Calculated properties

amorphous InGaZnO₄ with a low mass density of 4.75 g cm⁻³, metal with a share of the trapped electrons at an O vacancy holding one H (charge -1; with two electrons trapped on metals) | LAK ΔSCF on r2SCAN geometries (remark: not checked against measurements; a learned potential made the glass; without the cell's charged background, about 0.2 eV higher per unit of positive charge; some sites may ionize in a larger cell; some sites aren't minima in HSE06; some sites include a lasting rearrangement of the glass; most sites are probably less stable than at charge +1) | ΔEB(In 3d) relative to the In average in the defect-free film (mean of 26 sites where the atom is In): -0.56 eV | lowest In 3d binding energy shift among 26 In sites with respect to the In average in the defect-free film: -1.24 eV | In 3d core-level binding energy shift relative to the In average in the defect-free film (maximum over 26 sites where the atom is In): 0.21 eV | mean In 3d core-level binding-energy shift over the 5 sites bonded to 2 O (relative to the In mean in the defect-free film): -0.21 eV | mean In 3d core-level binding-energy shift over the 9 sites bonded to 3 O (relative to the In mean in the defect-free film): -0.60 eV | mean In 3d core-level binding-energy shift over the 11 sites bonded to 4 O (relative to the In mean in the defect-free film): -0.71 eV